At the DFT-r2SCAN level, a complex of interstitial nitrogen and a niobium dopant on a hafnium site (N(i)–Nb(Hf)) in m-HfO2 (in its lowest form at each charge) (remark: the pair may not be bound; not checked against measurements) shows a relaxation volume ΔV_rel of the +3 charge state, Fermi energy at the valence band edge of 0.9 Å3 and a relaxation volume ΔV_rel of the +3 charge state, Fermi energy at the conduction band edge of 3.5 Å3.
According to DFT-r2SCAN, a complex of a magnesium dopant on a silicon site and a germanium dopant on a silicon site (Mg(Si)–Ge(Si)) in low quartz (SiO2) (in its lowest form at each charge) (remark: depends on the cell's size; not checked against measurements) has a relaxation volume in charge state 0 of 20.1 Å3, a slope of the defect formation energy versus biaxial strain in the (001) plane (tensile positive) for charge state 0 of -136 meV/%, a strain sensitivity of the defect formation energy under [100] uniaxial tensile stress, signed minimum over orientations (q = 0) of -113 meV/% and a highest slope of formation energy vs. tensile strain among defect orientations, uniaxial stress along [100], charge 0 of 15 meV/%.
At the DFT-HSE06 level, a complex of a chlorine dopant on an oxygen site and a calcium dopant on an aluminum site (Cl(O)–Ca(Al)) in corundum (Al2O3) (in its lowest form at each charge) (remark: not checked against measurements) shows a relaxation volume ΔV_rel of the +1 charge state, Fermi energy at the valence band edge of 22.9 Å3 and a relaxation volume ΔV_rel of the +1 charge state, Fermi energy at the conduction band edge of 31.1 Å3.
At the DFT-r2SCAN level, Ga on Si's site next to Mg on Si's site in 4H-SiC in P63mc (in its lowest form at each charge) (remark: the spin is unsure; not checked against measurements) shows a relaxation volume ΔV_rel of the -1 charge state, Fermi energy at the valence band edge of 11.6 Å3, a relaxation volume ΔV_rel of the -1 charge state, Fermi energy at the conduction band edge of 11.3 Å3, a strain derivative of the defect formation energy, dE_f/dε, for biaxial tension in the (001) plane, q = -1, EF at the VBM of -259 meV/%, a minimum ∂E_form/∂ε over orientations, uniaxial tension along [100] with lateral relaxation, charge state -1, Fermi level at Ev of -110 meV/% and a strain coefficient of the formation energy (tension positive) for uniaxial loading along [100] with free lateral relaxation, most positive over orientations, charge -1, Fermi level at EV of -90 meV/%.